Computed values

Within r²SCAN+rVV10, the reaction 1/2 N2(g) → N(surface) on Al(111) + 14.5 N/nm² (adsorbed on the bare surface) (simulation cell with a 0.83 nm² cross-section parallel to the surface) (remark: this method missed its lab check; a rebuilt layer, which a real surface needn't reach) is found to have a mean energy of reaction for building up this coverage from zero of -2.22 eV and a mean ΔE_rxn from 10.9 nm⁻² up to this coverage of -2.76 eV.
the reaction Al(CH3)3* + ScCl3* → Al(CH3)3Cl* + ScCl2* on Al/Sc-terminated Al3Sc(111) was studied in harmonic transition-state theory on rev-vdW-DF2 (remark: this method missed its lab check on barriers; only an estimate, as no saddle converged), where its log10(k_f/s⁻¹) at 200 °C, per site at unit coverages equals 0.0, its log10(k_f/s⁻¹) at 300 °C, per site at unit coverages equals 2.0 and its log10(k_f/s⁻¹) at 400 °C, per site at unit coverages equals 3.5.
Within ωB97M-V//ωB97X-D3(BJ), the gas-phase dissociation MgH(NEtMe)⁻ → MgH + NEtMe⁻ (remark: not checked against measurements) is found to have a fragmentation energy at 0 K of 2.50 eV.
Within optB88-vdW//r²SCAN+rVV10, the reaction RuO4 → RuO3* + O* at a full inhibitor layer of hexafluoroacetylacetone (enol) (bound by Hhfac → C5HO2F6* + ½ H2; 2.7 per nm²), less one molecule per cell, on bare Cu(111) surface (cell footprint 1.48 nm²) (remark: not checked against measurements; the inhibitors move aside, over an unknown barrier) is found to have an E(adsorbed products) − E(separated reactants) of -2.28 eV.
Within ωB97M-V/SMD//B3LYP-D4 with no outer waters, [MoO₃(C₂H₄NO₂)(OH)]²⁻(aq) (distorted trigonal bipyramidal, singlet, ligand bound by 1 amine N; ligand, in any protonation state: glycinate) is found to have a Mo–N(amino) WBI of 0.17, a min. Wiberg BO for Mo–O(oxo) of 1.42, a highest Wiberg bond index between molybdenum and an oxo oxygen of 1.49 and a Mo-OH bond order (Wiberg) of 0.72.
An O atom (bonded to 2 In, 1 Ga and 1 Zn; 2.72 Å from the defect) at an O vacancy holding one H (charge +1; as H on metal; the missing O was bonded to 3 In and 1 Zn; nearest metals In at 2.1 Å, In at 2.3 Å, Zn at 2.3 Å, In at 2.4 Å and Zn at 3.2 Å) in a-In–Ga–Zn–O with cation ratio In:Ga:Zn = 4:2:3 was studied in LAK on r²SCAN geometries (remark: such values missed their lab check; a learned potential made the glass), where its nuclear quadrupole coupling constant C_Q of ¹⁷O equals 2.10 MHz.
Within B2GP-PLYP-D3(BJ)//ωB97X-D3(BJ), gaseous TiCpH⁻ (quartet, anion of: (cyclopentadienyl)hydridotitanium) (remark: the doublet is spin-contaminated, so the true gap may differ much; a ground state's spin is unsure; more diffuse functions might bind the anion more) is found to have an electronic energy difference E(doublet) − E(quartet) of 0.21 eV.
Within ωB97M-V//ωB97X-D3(BJ), the gas-phase dissociation GaCl2(AsH3)⁻ → GaCl(AsH3) + Cl⁻ (remark: not checked against measurements) is found to have a fragmentation energy at 0 K of 1.56 eV.
Within DFT (r2SCAN), a substitutional Si atom (Si_{Ge}) in α-Ge (at the experimental lattice parameters, charge state 0) (remark: such values missed their lab check; one k-point can split like atoms by about 0.3 eV) is found to have an initial-state chemical shift of the Ge 2p binding energy with respect to the defect-free host, averaged over 4 atoms located 2.4 Å from the center of the defect of -0.03 eV and an initial-state chemical shift of the Ge 2p binding energy with respect to the defect-free host, averaged over 11 atoms located 4.0 Å from the center of the defect of 0.01 eV.
the reaction Co(iPr-amd)2(g) + 2 SiH3CH3(g) → CoSi2(s) + 2 CH3CCH(g) + 4 CH3CN(g) + 2 C2H4(g) + 9 H2(g) (iPr-amd: N,N'-diisopropylacetamidinate) was studied in ωB97M(2) with measured sublimation enthalpies and rev-vdW-DF2's formation energy of the solid (remark: the same calculation in ωB97M-V missed its lab check), where its ΔH_r at 298 K equals 9.21 eV.
Within DFT (r2SCAN), Pca2₁ ZrO₂ with 6.25% Y on cation sites, compensated by vacancies on 1.56% of O sites (biaxially strained (-1%) (111) film, single Zr₃₀Y₂O₆₃ SQS, coherent polarization reversal through the tetragonal structure) (remark: not checked against measurements) is found to have a barrier height for polarization switching of 32.0 meV per formula unit, an end-point energy difference of the switching path (final minus initial) at fixed dopant arrangement of 15.2 meV per formula unit and a half of the polarisation reversal 2P_s along the c-axis of 48.0 μC/cm².
antipolar orthorhombic (Pbca) ZrO2 with Bi on 18.8% of the cation sites and compensating vacancies on 4.69% of the O sites (stress-free, one quasi-random Zr26Bi6O61 cell) was studied in r²SCAN+rVV10 (remark: not checked against measurements; a more distorted form of the stress-free polar phase is lower), where its energy referenced to the polar Pca21 structure equals -0.5 meV per formula unit.
MgNiGe [Pnma] ((010) top surface, current in that plane and perpendicular to [100], single crystal with fully diffuse surfaces) was studied in r²SCAN + a Boltzmann size-effect model (remark: not checked against measurements; its bulk resistivity comes from a calculation that missed its lab check), where its line resistivity at 295 K (5 nm CD, aspect ratio 1) equals 45.1 micro-ohm cm, its line resistivity at 295 K (10 nm CD, aspect ratio 1) equals 31.1 micro-ohm cm and its line resistivity at 295 K (20 nm CD, aspect ratio 1) equals 23.9 micro-ohm cm.
a free-standing (100) film of 4 cation layers cut from β (C2/m) Ga2O3 (indexed on a 12.2 × 3.0 × 5.8 Å cell, bare) was studied in r²SCAN+rVV10 (remark: not checked against measurements), where its d_1,2 (cation layers numbered from the surface, mean of both surfaces) equals 2.968 angstrom and its d_2,3 (cation layers numbered from the surface, mean of both surfaces) equals 2.927 angstrom.
aqueous-phase Si–O bond scission via O-attack of NH₂OH on the SiO₂ model cluster Si(OSiH₃)₂(OH)-OSiH₃ (3 additional explicit H₂O, etchant at 1 mol L⁻¹, associative reaction path) was studied in PBE0-D3(BJ)/SMD//B3LYP-D4 (remark: this method missed its lab check; in ωB97M-V/SMD it lies below a neighboring minimum, so is no barrier from that side), where its ΔG(separated reactants → TS2) at 25 °C (H transfer) equals 85.3 kJ mol⁻¹ and its free energy of the third transition state (Si-O bond breaking) with respect to the isolated reactants at 25 °C equals 90.4 kJ mol⁻¹.
Within r²SCAN+rVV10, one Zr atom on free-standing monolayer graphene with a V2 defect singly H-terminated at all 4 rim sites (at the global energy minimum) (remark: a lower state that displaces an atom of the sheet isn't counted) is found to have a distance of the atom from the monolayer mid-plane of 0.90 angstrom, a net Bader charge of Zr of 1.77 e, a Zr magnetic moment (Hirshfeld) of 0.00 μ_B, a total magnetization of 0 μ_B and a shortest Zr-C distance of 2.26 angstrom.